1. CaMgNi2In4 (space group Amm2), Zr incorporated on the Ca sublattice, 1 in 4: r²SCAN ΔE_sub 0.43 eV
2. YAgS2 (space group P3m1), neutral S antisite on the Ag site, 36-atom cell: GGA-PBEsol (remark: doubtful: the moment doesn't fit the electron count, so bands are partly filled on this k-mesh) cell spin magnetic moment 0.616 Bohr magnetons, largest local spin magnetic moment μ_spin 0.071 Bohr magnetons
3. Fe2Pt3Ni3 (space group Pmmm), neutral missing Ni atom (site 3 of 3), 32-atom cell: r²SCAN average outward breathing displacement of the defect's nearest neighbours -0.015 Å, largest host-atom relaxation distance 0.032 Å
4. TiPt3Te8 (space group P-3m1), Sb incorporated on the Pt sublattice (site 1 of 2), 1 in 12: MS0 (remark: doubtful: it includes the strain energy of another functional's geometry) ΔE_sub 1.72 eV
5. (100)-oriented RhAsP surface (space group P21/c), 10.9 Å film: r²SCAN avg. NN distance r_NN 2.292 Å, geometric slab thickness excluding atomic radii 9.139 Å, shortest nearest-neighbor distance 2.236 Å
6. Cd3Zn2Se5 (space group Cm): HSE modulus of rigidity (Hill average) 20.53 GPa, E_Hill 54.71 GPa, polycrystalline Poisson's ratio ν (Hill average) 0.332, longitudinal wave speed c_L in a polycrystal 3.888 km/s, aggregate shear-wave velocity V_S 1.949 km/s, θ_D from elastic constants 218.3 K
7. (100)-oriented Y2IrNi surface (space group P21/m), 10.4 Å film: GGA-PBEsol surface energy γ 1.05 J m⁻²
8. IrCuZn6 (space group Pmm2), neutral Ir-on-Zn antisite (site 3 of 4), 32-atom cell: GGA-PBEsol density of states within about 0.4 eV of the Fermi energy 0.344 states/eV per atom
9. (110)-oriented CoNiCu3Al5 surface (space group P4mm), 8.2 Å film: r²SCAN+rVV10 density of states within about 0.2 eV of the Fermi energy 0.318 states/eV per atom, spin polarization P close to the Fermi level 6.34 %, largest local spin magnetic moment μ_spin 1.212 Bohr magnetons
10. RaPdO2 (space group Cmcm): mBEEF calculated widest gap in the density of states around E_F 1.450 eV, calculated E_LUMO − E_HOMO 1.450 eV
11. MgHgZn2Te4 (space group I-4): DFT-LDA average volume per atom 30.2 Å3/atom
12. Mn3Ga2Al (space group P2/m): r²SCAN average volume per atom 13.5 Å3/atom